Computed values

According to transition-state theory on optB88-vdW//r2SCAN+rVV10 (no better than guessing on published processes), the initial uptake of tricarbonyl(trimethylenemethane)ruthenium after the inhibitor (dimethylamino)trimethylsilane (100 Pa; a full layer wherever it stays) on bare Ru(0001) vs. methylated amorphous SiO₂ standing in for SiOCH, σ(Si-CH₃) = 2.8 nm⁻², σ(OH) = 1.4 nm⁻² (precursor at 10 Pa) (remark: r2SCAN+rVV10 missed its lab check on sticking probabilities; first steps on ideal surfaces, not a film's selectivity; one patch of a glass that a learned potential made; the slab may have a lower form; this approach missed its lab check on selectivity; uptake on Ru(0001) is rough; uptake on SiOCH may be too low) has a log10 of the uptake rate on Ru(0001) over that on SiOCH (150 °C) of 4.3, a log10 of the uptake rate on Ru(0001) over that on SiOCH (250 °C) of 3.3 and a log10 of the uptake rate on Ru(0001) over that on SiOCH (350 °C) of 2.6.